DFT results

GeAs₂O₇ (P1̄, triclinic); r2SCAN; shear modulus 40.2 GPa; Young's modulus (Y) 102 GPa; Poisson coefficient 0.27; crystal density 4.27 g cm⁻³; B 69.2 GPa; universal anisotropy index A^U 1.7
ZnCo₄ (I4/m, tetragonal); r2SCAN; shear modulus 72.3 GPa; Young's modulus (Y) 192 GPa; Poisson coefficient 0.33; crystal density 8.89 g cm⁻³; B 187 GPa; universal anisotropy index A^U 3.7
K2AuTeO6 (C2/m); r2SCAN; J_s 0.077 T; spin polarization at the Fermi level -98 %
Ca2PdGe (Amm2); r2SCAN; unscreened plasma frequency 3.49 eV; square root of the mean-square Fermi velocity 4.60 ×10⁵ m/s; product of electrical resistivity ρ and carrier mean free path λ 20.5 ×10⁻¹⁶ Ω m²; minimum unscreened plasma frequency 2.03 eV; highest plasma frequency ω_p in any direction 5.11 eV; best-axis ρλ 10.5 ×10⁻¹⁶ Ω m²
KH₃F₄ (R3̄c, rhombohedral); HSE06; theoretical minimum vertical gap between the valence and conduction bands 9.99 eV; theoretical band gap with SOC 9.98 eV
In₂Ca₅N₄ (Cmce, orthorhombic); r2SCAN; average QTAIM charge of Ca 1.39 e; average QTAIM charge of In 0.33 e; average QTAIM charge of N -1.87 e
InTlNa₂F₆ (R3, rhombohedral); r2SCAN with spin–orbit coupling; bandgap (r2SCAN, SOC included) 4.34 eV
Sc4Pt2Ag (R-3m); r2SCAN; shear modulus 31.4 GPa; Young's modulus (Y) 85.9 GPa; Poisson coefficient 0.37; crystal density 8.03 g cm⁻³; B 109 GPa; universal anisotropy index A^U 0.41
Rh₂AlO₆ (P4₂/mnm, tetragonal); r2SCAN; electric field gradient V_zz at Al 0.92 ×10²¹ V/m²; EFG asymmetry parameter η at the Al site 0.22; Al NQCC (absolute value) 3.26 MHz; Al NQR frequency ν_NQR (highest line) 0.969 MHz; electric field gradient V_zz at Rh -9.88 ×10²¹ V/m²; EFG asymmetry parameter η at the Rh site 0.83
TlNa₂BO₃ (Pmmn, orthorhombic); HSE06; theoretical band gap E_g 3.71 eV
PdSc₆As₂Se₃ (C2/m, monoclinic); r2SCAN; real permittivity ε′ at 633 nm 4.2; optical dielectric constant (imaginary part, 633 nm) 5.9
In₂Pr₂BaO₇ (P4₂/mnm, tetragonal); r2SCAN (remark: 4f levels left out); linear pressure coefficient of E_g 48.9 meV/GPa; theoretical band-gap deformation potential dE_g/d ln V -6.78 eV; theoretical volume deformation potential of the minimum direct band gap -6.78 eV; B 139 GPa
AuCu₂Zr₂ (P4/mbm, tetragonal); r2SCAN; Cu–Cu nearest-neighbor distance 2.44 Å; closest Zr–Cu contact distance 2.67 Å; closest Cu–Au contact distance 2.73 Å
MgVIr2 (P4/mmm); r2SCAN; atomic volume 14.4 Å^3/atom
Zn₂PO₅H (Pnnm, orthorhombic); r2SCAN with spin–orbit coupling; spin splitting ΔE_VB 0.00 meV; valence-band linear Rashba/Dresselhaus spin-splitting coefficient 0.00 eV Å; spin-orbit-induced spin splitting in the conduction band 0.00 meV; conduction-band spin-splitting coefficient α 0.00 eV Å
Ga₂PtCa (Cmcm, orthorhombic); r2SCAN; bulk modulus B_0 69 GPa